Computed values

the gas-phase dissociation WO2F⁺ → WOF⁺ + O was studied in ωB97M-V//ωB97X-D3(BJ) (remark: not checked against measurements), where its energy of dissociation at 0 K equals 5.95 eV. Within ωB97M-V//ωB97X-D3(BJ), bond cleavage in gaseous WH<sub>2</sub>Cl<sub>4</sub>⁻ yielding WH<sub>2</sub>Cl<sub>3</sub>⁻ and a neutral Cl atom (remark: not checked against measurements) is found to have an energy of dissociation at 0 K of 3.72 eV. Within ωB97M-V//ωB97X-D3(BJ), the gas-phase dissociation GaCl3(NCMe)⁻ (in loosely held pieces) → GaCl2(NCMe) + Cl⁻ (NCMe: acetonitrile) (remark: not checked against measurements) is found to have an energy of dissociation at 0 K of 2.38 eV. Within ωB97M-V//ωB97X-D3(BJ), bond cleavage in gaseous RuO<sub>2</sub>I<sub>2</sub>⁻ yielding RuOI<sub>2</sub>⁻ and a neutral O atom (remark: not checked against measurements; unsure, as CCSD(T) disagrees) is found to have an energy of dissociation at 0 K of 3.96 eV. Within ωB97M-V//ωB97X-D3(BJ), the gas-phase dissociation GeFBr2⁻ → GeBr2 + F⁻ (remark: not checked against measurements) is found to have an energy of dissociation at 0 K of 3.76 eV. Within ωB97M-V//ωB97X-D3(BJ), the gas-phase dissociation TaF3(OH)⁻ → TaF2(OH) + F⁻ (remark: not checked against measurements) is found to have an energy of dissociation at 0 K of 3.88 eV. the gas-phase dissociation TeMeCl⁻ → TeMe + Cl⁻ was studied in ωB97M-V//ωB97X-D3(BJ) (remark: not checked against measurements), where its energy of dissociation at 0 K equals 0.50 eV. Within ωB97M-V//ωB97X-D3(BJ), the gas-phase dissociation ZrMeF⁻ → ZrMe⁻ + F (remark: not checked against measurements) is found to have an energy of dissociation at 0 K of 6.92 eV. the gas-phase dissociation MoCl4(NEt2)⁻ → MoCl4⁻ + NEt2 was studied in ωB97M-V//ωB97X-D3(BJ) (remark: not checked against measurements), where its energy of dissociation at 0 K equals 2.53 eV. the gas-phase dissociation InMe(dmp)⁺ → InMe⁺ + dmp (dmp: 3-dimethylaminopropyl) was studied in ωB97M-V//ωB97X-D3(BJ) (remark: not checked against measurements), where its energy of dissociation at 0 K equals 4.06 eV. Within ωB97M-V//ωB97X-D3(BJ), the reaction IrOCl⁺(g) → IrCl(g) + O⁺(g) (remark: not checked against measurements) is found to have an energy of dissociation at 0 K of 8.65 eV. Within ωB97M-V//ωB97X-D3(BJ), the unimolecular decomposition Si(NCO)<sub>2</sub>⁻ → NCO + Si(NCO)⁻ in vacuum (remark: not checked against measurements) is found to have an energy of dissociation at 0 K of 4.75 eV.